cubic Zn4SeS3 (P-43m), N-for-Se substitution, an ordered alloy, with the pure elements as reservoirs | rev-vdW-DF2 with HSE06 band edges (remark: not checked against measurements) | formation energy with Fermi level in mid gap 1.77 eV | most stable charge with Fermi level in mid gap -1 e
HfZrO4 (Cmmm), Be on Zr's site, with the pure elements as reservoirs | rev-vdW-DF2 with HSE06 band edges (remark: not checked against measurements) | formation energy with Fermi level in mid gap 5.23 eV | most stable charge with Fermi level in mid gap -2 e
MgZn3Se4 (P-43m), interstitial Si, an ordered alloy, with the pure elements as reservoirs | rev-vdW-DF2 with HSE06 band edges (remark: a lower state may be missing; not checked against measurements) | formation energy with Fermi level in mid gap 3.05 eV | most stable charge with Fermi level in mid gap 2 e
cubic InAl3P4 (P-43m), N-for-P substitution, an ordered alloy, with the pure elements as reservoirs | HSE06 (remark: not checked against measurements) | formation energy with Fermi level in mid gap 0.59 eV | most stable charge with Fermi level in mid gap 0.00 e | formation energy with Fermi level at valence band top (charge 0) 0.59 eV
orthorhombic perovskite lead zirconate (Pbam), Si-for-Pb substitution, on the 4g site with 4 O neighbours at a mean 2.50 Å, with the pure elements as reservoirs | r2SCAN with HSE06 band edges (remark: a lower state may be missing; not checked against measurements) | formation energy with Fermi level in mid gap -2.16 eV | most stable charge with Fermi level in mid gap 2 e
YAl3N4 (Cm), Be on Al's site, an ordered alloy, on the 2a site with 4 N neighbours at a mean 1.92 Å, with the pure elements as reservoirs | rev-vdW-DF2 with HSE06 band edges (remark: not checked against measurements) | formation energy with Fermi level in mid gap 2.14 eV | most stable charge with Fermi level in mid gap -1 e
CdI2-type hafnium disulfide, Bi-for-S substitution, with the pure elements as reservoirs | r2SCAN+rVV10 with HSE06 band edges (remark: not checked against measurements) | formation energy with Fermi level in mid gap 3.54 eV | most stable charge with Fermi level in mid gap 1 e
ζ-niobium pentoxide, B-for-Nb substitution, with the pure elements as reservoirs | r2SCAN with HSE06 band edges (remark: not checked against measurements) | formation energy with Fermi level in mid gap 5.45 eV | most stable charge with Fermi level in mid gap -2 e
tetragonal BaTiO3 (P4mm), Sc on Ba's site, with the pure elements as reservoirs | rev-vdW-DF2 with HSE06 band edges (remark: the perfect host is probably unstable at 0 K; not checked against measurements) | formation energy with Fermi level in mid gap -0.66 eV | most stable charge with Fermi level in mid gap 1 e
anatase titanium dioxide (I41/amd), Co-for-Ti substitution, in the growth that favours it most, with chemical potentials relative to the elements of -1.77 eV for Co and -7.8 eV for Ti | r2SCAN with HSE06 band edges (remark: not checked against measurements) | formation energy with Fermi level in mid gap 1.69 eV
rock-salt lead selenide, I-for-Se substitution, with the pure elements as reservoirs | rev-vdW-DF2 with HSE06 band edges (remark: not checked against measurements) | formation energy with Fermi level in mid gap 0.33 eV | most stable charge with Fermi level in mid gap 1 e
hexagonal La2O3 (P-3m1), B on La's site, with the pure elements as reservoirs | r2SCAN with HSE06 band edges (remark: not checked against measurements) | formation energy with Fermi level in mid gap 4.07 eV | most stable charge with Fermi level in mid gap 0.00 e
BiSbTe3 (P2/m), Ba on Sb's site, an ordered alloy, with the pure elements as reservoirs | rev-vdW-DF2 with HSE06 band edges (remark: an unsure finite-size correction; not checked against measurements) | formation energy with Fermi level in mid gap -2.70 eV | most stable charge with Fermi level in mid gap -1 e
orthorhombic Sb2Se3 (Pnma), interstitial Zn, with the pure elements as reservoirs | rev-vdW-DF2 with HSE06 band edges (remark: a lower state may be missing; not checked against measurements) | formation energy with Fermi level in mid gap -0.31 eV | most stable charge with Fermi level in mid gap 2 e
monoclinic tungsten trioxide (WO3) (P21/c), Er-for-W substitution, with the pure elements as reservoirs | rev-vdW-DF2 with HSE06 band edges (remark: the guest's 4f shell is frozen; not checked against measurements) | formation energy with Fermi level in mid gap 2.36 eV | most stable charge with Fermi level in mid gap -3 e
c-boron nitride, Li-for-B substitution, with the pure elements as reservoirs | rev-vdW-DF2 with HSE06 band edges (remark: not checked against measurements) | formation energy with Fermi level in mid gap 4.39 eV | most stable charge with Fermi level in mid gap -2 e